Computed values

compound; space group; method; average volume per atom [A^3/atom]
Sn₄Pd₄Ti₃Zr; No. 215; DFT (r2SCAN); 20.1
Al₅BO; No. 5; DFT-PBEsol; 17.8